DFT results

## orthorhombic TiWHf2O8 [C222, orthorhombic]
PET-OMat-S (machine-learned potential) results
lowest optical phonon at the zone centre (negative if imaginary): 100.7 cm⁻¹

## rhombohedral Al5In2P4As3 [R3m, rhombohedral]
PET-MAD-S 1.6 (machine-learned potential) results
lowest optical phonon at the zone centre (negative if imaginary): 32.12 cm⁻¹

## hexagonal Bi2Hf6As [P-62m, hexagonal]
PET-OMat-S (machine-learned potential) results
lowest optical phonon at the zone centre (negative if imaginary): 22.05 cm⁻¹

## rhombohedral IrLu3O6 [R-3, rhombohedral]
MACE-MPA-0 (machine-learned potential) results
lowest optical phonon at the zone centre (negative if imaginary): 89.14 cm⁻¹

## tetragonal Al2InMn [I4/mmm, tetragonal]
MACE-MPA-0 (machine-learned potential) results
lowest optical phonon at the zone centre (negative if imaginary): 82.61 cm⁻¹

## AlB2-type hafnium diboride, +1% uniaxial strain along [0001]
CHGNet 0.3.0 (machine-learned potential) results
lowest optical phonon at the zone centre (negative if imaginary): 230.4 cm⁻¹

## tetragonal ScCaSb2 [I4/mmm, tetragonal]
GGA-PBEsol results
lowest optical phonon at the zone centre (negative if imaginary): -55.25 cm⁻¹

## rhombohedral AgF2H [R-3m, rhombohedral], +2% biaxial strain in the (0001) plane
GGA-PBEsol results
lowest optical phonon at the zone centre (negative if imaginary): 107.2 cm⁻¹
mean electronic relative permittivity: 2.454
long-wavelength refractive index (mean over directions): 1.567

## tetragonal ordered Hf0.75Zr0.25O2 [I-42m, tetragonal], -2% biaxial strain in the (001) plane
GGA-PBEsol results
lowest optical phonon at the zone centre (negative if imaginary): 74.97 cm⁻¹
mean electronic relative permittivity: 5.275
long-wavelength refractive index (mean over directions): 2.297
birefringence (extraordinary less ordinary index): -0.070

## InAl5SbAs5 [P3m1]
SevenNet-0 (machine-learned potential) results
lowest optical phonon at the zone centre (negative if imaginary): 30.84 cm⁻¹

## La4RhAg3 [Pmm2]
HSE results
lowest optical phonon at the zone centre (negative if imaginary): 23.91 cm⁻¹

## Mo5CoPd3Pt [Pmm2]
MACE-MPA-0 (machine-learned potential) results
lowest optical phonon at the zone centre (negative if imaginary): 49.24 cm⁻¹

## hexagonal MoCdN2 [P63mc, hexagonal]
PET-OMAD-S (machine-learned potential) results
lowest optical phonon at the zone centre (negative if imaginary): 34.42 cm⁻¹

## tetragonal CuEr2O4 [I4/mmm, tetragonal]
SevenNet-l3i5 (machine-learned potential) results
lowest optical phonon at the zone centre (negative if imaginary): 82.35 cm⁻¹

## tetragonal NiAg9Ta2 [P4/mmm, tetragonal]
GGA-PBEsol results
lowest optical phonon at the zone centre (negative if imaginary): 45.13 cm⁻¹

## trigonal In2Au2AgNi [P3m1, trigonal]
GGA-PBEsol results
lowest optical phonon at the zone centre (negative if imaginary): 36.56 cm⁻¹